First-principles data

compound  space group  case  theory  result
Zr3Ti  Pmmn  -  r2SCAN  optical dielectric constant (real part, 633 nm) -1.7; ε″(633 nm) 31
B3N3H3F3  R-3c  -  r²SCAN+rVV10  electron DOS mass mde 0.59 m_0; effective density of states in the conduction band at 300 K 1.1e+19 cm^-3; E_CB2 − E_CB1 0.97 eV; hole effective mass mh* 3.7 m_0; mdh* 15 m_0; effective density of states in the valence band at 300 K 1.5e+21 cm^-3
cerium thorium nitride CeTh3N4  Cmmm  -  r2SCAN  average partial charge on cerium by Bader partitioning 1.59 e; average partial charge on thorium by Bader partitioning 2.01 e; average partial charge on nitrogen by Bader partitioning -1.91 e
C6H4N4S3  P21/c  -  r²SCAN+rVV10  dNN(C–H) 1.09 Å; dNN(C–N) 1.15 Å; dNN(C–S) 1.73 Å
calcium iridium arsenide Ca4Ir8As7  P21/m  193Ir nuclear gamma resonance (NGR) spectrum  r2SCAN  site-averaged isomer shift δIS (rel. to Ir metal) -0.58 mm/s
lithium thallium molybdenum chloride LiTlMoCl6  C2  -  HSE06  calculated Eg 1.17 eV
Eu2(CO3)3  C2  -  r2SCAN  electron DOS mass mde 13 m_0; effective density of states in the conduction band at 300 K 1.2e+21 cm^-3; splitting between the lowest CB and the next like-spin CB 0.00 eV; ΔE from CBM to opposite-spin CBM 4.00 eV; hole effective mass mh* 10 m_0; mdh* 4.8 m_0
SrScCu2  P4/mmm  -  r2SCAN  magnitude of the Sc quadrupole coupling constant 16.7 MHz; highest-frequency Sc NQR line 3.57 MHz; Cu-site Vzz -2.42 ×10²¹ V/m²; asymmetry parameter of the electric field gradient at Cu 0.00; magnitude of the Cu quadrupole coupling constant 12.9 MHz; highest-frequency Cu NQR line 6.43 MHz
intermetallic ScTaPt2Sn2  Pmn21  -  r²SCAN+SOC  spin splitting ΔEVB 0.00 meV; valence-band linear Rashba/Dresselhaus spin-splitting coefficient 0.09 eV Å; conduction-electron spin splitting 12 meV; coefficient α of the linear-in-k spin splitting in the conduction band 0.29 eV Å
BaAl(BO3)F2  P-62c  -  r2SCAN  electron eff. mass (ab plane) 0.47 m_0; me* along c 0.47 m_0
intermetallic TiTaCrRh  P4mm  -  r2SCAN  DOS at EF 0.38 per eV per atom
MgIr3  Cmmm  193Ir Mössbauer spectrum  r2SCAN  site-averaged isomer shift δIS (rel. to Ir metal) 0.31 mm/s
C16H12BrNO5S  P-1  -  r²SCAN+rVV10  N-site Vzz -10.1 ×10²¹ V/m²; asymmetry parameter of the electric field gradient at N 0.10; magnitude of the N quadrupole coupling constant 4.98 MHz; highest-frequency N NQR line 3.86 MHz; S-site Vzz 6.26 ×10²¹ V/m²; asymmetry parameter of the electric field gradient at S 0.11
ScRu2Al10  Cmcm  -  r2SCAN  ε″ (interband, 3 eV) 21; ε″ (interband, 5 eV) 11
Sr2Pb(OH)8  P21/c  -  r2SCAN  electron m* at 9° relative to the a axis 0.55 m_0; effective electron mass in the b direction 0.71 m_0; electron effective mass me* at 9° from the (001) normal 0.75 m_0
barium tantalum ruthenium arsenide BaTaRuAs2  I-4m2  -  r2SCAN  n(Ba 5p) per atom summed over filled states 6.0; DOS-weighted average of E − EF over occupied Ba 5p states -14.45 eV; n(Ta 5d) per atom summed over filled states 4.0; DOS-weighted average of E − EF over occupied Ta 5d states -3.05 eV; n(Ru 4d) per atom summed over filled states 7.4; DOS-weighted average of E − EF over occupied Ru 4d states -2.64 eV